When an O atom (bonded to 3 In at 2.00 to 2.13 Å) in amorphous In-Ga oxide (In:Ga = 1:1) (defect-free, quenched sample 4) is calculated with LAK on r²SCAN geometries (remark: such values missed their lab check; a learned potential made the glass), the quadrupole coupling C_Q of ¹⁷O is 3.80 MHz. We ran RPBE//rev-vdW-DF2 on Ru(CH3C(CH)C(CH2)CH3)* → Ru* + CH3C(CH)C(CH2)CH3* on Ru(0001) (remark: this method puts whole depositions too far uphill) and found that its reaction energy (each species adsorbed separately) is -0.15 eV. When the reaction Ti-O + H2O → Ti-OH + H-O of one molecule with one Ti-O bond in SrTiO3 with an amorphous structure (at one 1.8 Å bond chosen for a low-energy saddle point, where the Ti under attack has 5 O neighbours and the leaving O has 1 Ti and 3 Sr, its other bonds lying at 100°, 100° and 106° to this one) is calculated with r²SCAN+rVV10 (remark: barely checked against measurements; a learned potential made the glass; other bonds change too; probably about 0.2 eV too low, to judge by coupled cluster on molecules; the search is unsure in glasses with a metal; the attacked bond doesn't fully break; a higher saddle may lie on the way), the transition-state energy (relative to the free gas and the empty glass) is -0.64 eV. We ran DFT-PBEsol on the perovskite compound PbTiO3 ((001) film at +1% biaxial strain, space group Amm2, pseudocubic axes a ≤ b, single domain at 0 K and fixed strain) (remark: the same calculation in r2SCAN+rVV10 missed its lab check; the cell is polar, so this may be a frozen ferroelectric's response) and found that its permittivity between fields of ±1 MV/cm (normal to the film) is 163, its polarization induced by 1 MV/cm (normal to the film) is 14.37 μC/cm² and its energy density stored at 1 MV/cm (normal to the film) is 6.94 J/cm³. When the reaction O-SiMe2(NMe2)* + H2O → O-SiMe(NMe2)(OH)* + CH4 (co-reactant's ligand exchange; following O-H* + SiMe2(NMe2)2 → O-SiMe2(NMe2)* + HNMe2; the grafted Si is bonded to one O of the surface) on hydroxylated α-cristobalite SiO2(101) with 4.9 single silanols per nm² (1.63 nm² surface cell) is calculated with r²SCAN+rVV10, the length of the new Si-O bond in the product is 1.69 Å and the length of the new H-O bond in the product is 0.97 Å. We ran DFT-HSE06 on Ir on the Ga site (IrGa) in monoclinic IGZO (P2/m, #10) (ordered-cation model, ground-state structure for each q) (remark: the supercell may bias an open shell's anisotropy; not checked against measurements) and found that its lowest principal value of the elastic dipole (positive if it expands the crystal) (charge +1, Fermi level at the valence band top) is 3.6 eV, its middle principal value of the elastic dipole (positive if it expands the crystal) (charge +1, Fermi level at the valence band top) is 8.0 eV and its highest principal value of the elastic dipole (positive if it expands the crystal) (charge +1, Fermi level at the valence band top) is 8.8 eV. We ran r²SCAN on r²SCAN+rVV10 geometries on a surface Si atom (bonded to 3 Si, and to Si of the adsorbate; level with the adsorbate-free surface's top heavy atom) beside the adsorbed product of the step Si-H* + Si(nPr)Cl3 → Si-Si(nPr)Cl2* + HCl on H-terminated Si(100)-(2×1) (one H per dimer atom) (adsorbed at a surface density of 0.85 × 10¹⁴ per cm²) (remark: the product may have lower forms) and found that its Bader charge of Si (ground state) is 0.11 e and its Bader charge of Si (with the core hole, counting its charge) is -1.48 e. When the reaction N-H* + Ta(NMe2)5 → N-Ta(NMe2)4* + HNMe2 (first ligand exchange) on β-Si3N4(0001) with 6.0 NH2 and 6.0 NH per nm² (1.50 nm² cell) is calculated with r²SCAN+rVV10, the H-N distance at the transition state (a bond that the reaction forms) is 1.25 Å, the Ta-N distance at the transition state (a bond that the reaction forms) is 2.57 Å, the N-H distance at the transition state (a bond that the reaction breaks) is 1.36 Å, the Ta-N distance at the transition state (a bond that the reaction breaks) is 2.30 Å and the lower bound on the transition state's imaginary frequency is 1165 cm-1. We ran DFT-HSE06 on Mg on Ga's site in β-Ga2O3 (C2/m) (on the 4i site with 6 O neighbours at a mean 2.00 Å) (remark: a lower state may be missing; the carriers may be the host's own; a charge may not be stable; a further charge may be stable; not checked against measurements) and found that its highest stable charge is 1 e. We ran HSE06-D3(BJ)//r²SCAN+rVV10 on a neutral In atom on Al's site in H-covered AlN(0001) (H on three top atoms in four, 1.00 nm² cell) (remark: r2SCAN+rVV10 missed its lab check; includes a rearrangement of the surface) and found that its segregation energy from the fifth atomic layer to the top atomic layer (a covered site) (negative if favourable) is -1.23 eV, its segregation energy from the fifth atomic layer to the top atomic layer (a threefold site) (negative if favourable) is -0.62 eV and its segregation energy from the fifth atomic layer to the third atomic layer (negative if favourable) is 0.06 eV. When gaseous pyrazole is calculated with r²SCAN-D4//ωB97X-D3(BJ) (remark: this method's mean absolute error is over its lab check's limit), the vertical ionization energy is 9.40 eV. When TaCl4 adsorbed on Al-terminated Al3Ta(110) is calculated with RPBE//rev-vdW-DF2 (remark: the same calculation in rev-vdW-DF2 missed its lab check on binding energies; the program warned about an electronic state), the harmonic free energy of adsorption at 10 Pa (200 °C) is -0.46 eV, the harmonic free energy of adsorption at 10 Pa (300 °C) is -0.17 eV and the harmonic free energy of adsorption at 10 Pa (400 °C) is 0.12 eV. We ran harmonic transition-state theory on rev-vdW-DF2 on HI* + Br* → HBr* + I* on W(110) (remark: this method missed its lab check on barriers) and found that its log10 of the forward rate constant in s⁻¹ (200 °C, per site at unit coverages) is 10.6, its log10 of the forward rate constant in s⁻¹ (300 °C, per site at unit coverages) is 10.9, its log10 of the forward rate constant in s⁻¹ (400 °C, per site at unit coverages) is 11.1 and its log10 of the backward rate constant in s⁻¹ (300 °C, per site at unit coverages) is 11.2. We ran DFT-PBEsol on perovskite-type SrHfO3 with 2 Ta on the Hf sublattice and 1 vacancy on the Sr sublattice per 8 formula units (most favorable arrangement found, cell and ions relaxed, space group P1, referred to pseudo-cubic axes a ≤ b ≤ c) (remark: not checked against measurements; the cell is polar, so this may be a frozen ferroelectric's response; includes local shifts around the defects) and found that its ionic polarization from formal charges is 3.4 μC/cm². When the asymmetric 46.4° grain boundary (12 -11 5)/(16 -3 -5) (Σ29) in CsCl-type RhAl is calculated with DFT-PBEsol (remark: not checked against measurements), the grain boundary energy is 1.61 J/m². When polar orthorhombic (Pca21) ZrO2 with Y on 12.5% of the cation sites and compensating vacancies on 3.12% of the O sites, with the dopants filling adjacent cation planes in turn, normal to the polar phase's c axis (stress-free, Zr28Y4O62 cell, single domain, axis 1 the long one and 3 along the polarization as counted from fluorite) is calculated with DFT-PBEsol (remark: not checked against measurements; the polar phase is strongly distorted; functionals disagree widely), the piezoelectric constant e33 is 0.64 C/m². We ran DFT-r2SCAN on an O atom (bonded to 3 In and 1 Ga; 3.97 Å from the defect) at an O vacancy holding one H (charge +1; as H on metal; the missing O was bonded to 2 In and 1 Zn; nearest metals Zn at 1.8 Å, In at 2.0 Å, In at 2.3 Å, In at 3.3 Å and Zn at 3.5 Å) in amorphous mixed oxide of indium, gallium and zinc in the atomic proportions 2:1:3 (remark: not checked against measurements; a learned potential made the glass; without the cell's charged background, about 0.2 eV higher per unit of positive charge; with the core hole its sign may differ) and found that its initial-state O 1s binding-energy shift (relative to its element's mean in the defect-free film) is -0.18 eV and its initial-state O 1s binding-energy shift (relative to the same atom without the defect) is 0.04 eV. We ran HSE06 on r²SCAN+rVV10 geometries on Y-doped layered hexagonal Al0.67Sc0.33N (2.08% of cation sites, layers held flat) (fully relaxed, single Al31Sc16YN48 SQS) (remark: this method missed its lab check) and found that its calculated band gap (counting any defect levels) is 2.58 eV. We ran r²SCAN-D4//ωB97X-D3(BJ) on the electron-induced dipolar dissociation of gaseous Si2Br6 into Br⁻ and SiBr3SiBr2⁺ (parent molecule: hexabromodisilane) (remark: not checked against measurements) and found that its thermochemical threshold energy at 0 K is 7.77 eV. When rock-salt MgO with 1 Be for Mg in 16 formula units ((111) film clamped to the lattice of VN, space group Cm, pseudocubic axes a ≤ b ≤ c) is calculated with DFT (LDA) (remark: the same calculation in r2SCAN+rVV10 missed its lab check; r2SCAN+rVV10 missed a lab check of how strain shifts anatase's soft mode), the soft-mode frequency along a is 418 cm-1, the soft-mode frequency along b is 418 cm-1, the soft-mode frequency along c is 389 cm-1, the soft-mode share of the ionic permittivity along a is 0.10, the soft-mode share of the ionic permittivity along b is 0.10 and the soft-mode share of the ionic permittivity along c is 0.16. We ran r²SCAN+rVV10//rev-vdW-DF2 on the reaction Ta((CH3)3CNH)(NH2)* → Ta((CH3)3CNH2)(NH)* on N-terminated ε-TaN(10-11) (remark: this method puts whole depositions too far uphill) and found that its reaction energy (each species adsorbed separately) is 0.35 eV. When the reaction AlMe2(OiPr) → C5H12AlO* + H* (by C-H scission; AlMe2(OiPr) = isopropoxodimethylaluminium) at a full inhibitor layer of butanethiol (bound by BuSH → C4H9S* + ½ H2; 6.1 per nm²), less one molecule per cell, on pristine Cu(111) (A = 1.48 nm², P = 10 Pa) is calculated with transition-state theory on r²SCAN+rVV10 (remark: not checked against measurements; an unconfirmed saddle; assumes that the H is carried off; the inhibitors move aside, over an unknown barrier; with estimated vibrations), the log10 of the net rate per site in s⁻¹, ignoring competing reactions (150 °C) is -7.2, the log10 of the net rate per site in s⁻¹, ignoring competing reactions (250 °C) is -6.1 and the log10 of the net rate per site in s⁻¹, ignoring competing reactions (350 °C) is -5.3. When the reaction Os(OH)4(g) + e⁻ → Os(OH)3⁺(g) + OH⁻(g) + e⁻ is calculated with ωB97M-V//ωB97X-D3(BJ) (remark: not checked against measurements; a ground state's spin is unsure), the thermochemical threshold energy at 0 K is 9.27 eV. When an isolated pair of neutral Fe and Sn atoms (lowest electronic state found, head-on collision, by centre-of-mass energy) is calculated with scalar-relativistic MP2 (remark: not checked against measurements; less sure, as one determinant describes the pair poorly; far from CCSD(T), as second order isn't enough), the distance of closest approach (at 30 eV) is 1.357 Å. When wurtzite AlN with Ga on 4.17% of the cation sites and Y on 4.17% of the cation sites (stress-free, one quasi-random Al44Ga2Y2N48 cell, single domain) is calculated with DFT-PBEsol (remark: the same calculation in r2SCAN+rVV10 missed its lab check), the piezoelectric constant d33 is 6.9 pm/V, the piezoelectric constant d31 is -2.9 pm/V, the piezoelectric constant d15 is -3.6 pm/V and the piezoelectric constant d33,f of a clamped film (along c) is 4.92 pm/V. When AbA-BcB-CbC-AcA-stacked 4-layer MoSe2 (bottom-up stacking notation, uppercase anions) is calculated with rev-vdW-DF2 (remark: not checked against measurements), the lattice constant (fixed at the lone layer's) is 3.294 Å, the interlayer binding energy (per interface) is 22.74 meV/Å², the electrostatic potential step (vacuum above minus below) is 0.0 mV and the out-of-plane 2D polarization (positive upward) is 0.000 pC/m. When the mean line of the regular O atoms inside the amorphous Al2O3 in a stack of all-amorphous Al2O3-on-Si3N4 stack is calculated with PBEsol ΔSCF on HSE06 geometries (remark: one small model of the interface), the core-level O 1s binding energy (from the valence band maximum of amorphous Si3N4, calibrated to one measured line) is 531.74 eV. We ran LAK on r²SCAN geometries on an O atom (neighbours Ga at 1.83 Å (which has 4 O), In at 1.98 Å (5 O), In at 2.13 Å (6 O); 1.99 Å from the defect) at an O vacancy (charge +1; the missing O was bonded to 1 In, 1 Ga and 2 Zn; nearest metals Zn at 1.9 Å, Zn at 1.9 Å, Ga at 2.0 Å, In at 2.4 Å and In at 3.3 Å) in amorphous mixed oxide of indium, gallium and zinc in the atomic proportions 2:3:1 (remark: not checked against measurements; a learned potential made the glass; the structure isn't a minimum in HSE06; this form is never the stable one in HSE06) and found that its isotropic ¹⁷O hyperfine coupling is -30.3 MHz, its principal ¹⁷O hyperfine value (smallest in size) is -20.5 MHz, its principal ¹⁷O hyperfine value (middle in size) is -20.9 MHz and its principal ¹⁷O hyperfine value (largest in size) is -49.5 MHz. We ran r²SCAN+rVV10 on NaCl-type GaN with Lu substituting 41.7% of the cations (fully relaxed, single Ga28Lu20N48 SQS) and found that its mean Bader charge of Ga is 1.62 e, its mean Bader charge of Lu is 1.98 e and its mean Bader charge of N is -1.77 e. When the gas-phase dissociation ZnEt(NiPr2)⁻ → Zn(NiPr2)⁻ + C2H5 is calculated with ωB97M-V//ωB97X-D3(BJ) (remark: not checked against measurements; the ion is at best metastable), the dissociation energy at 0 K is 1.28 eV. When the band of the bend of GeH bonded to two Ge and Si (mixed with the bend of GeH bonded to Ge and two Si; 2 modes per cell) on Si0.5Ge0.5(100), with OH on each dimer's Si and H on its Ge, on alternate sides of the row (cell area 1.2 nm²) is calculated with DFT-PBEsol (remark: one random arrangement of the alloy), the harmonic wavenumber (intensity-weighted mean) is 529 cm-1. We ran r²SCAN+rVV10 on a gain peak (mostly the antisymmetric deformation of CH3 bonded to Si) in the infrared difference spectrum (after less before, reacting groups only, field normal to the surface, 20 cm-1 line width) of the step O-H* + SiMe3(NMe2) → O-SiMe3* + HNMe2 on hydroxylated m-HfO2(-111) with 2.3 terminal and 2.3 bridging OH groups per nm² (cell area 1.3 nm²) (remark: such values missed their lab check in r2SCAN+rVV10; the product may have lower forms) and found that its harmonic wavenumber is 1455 cm-1.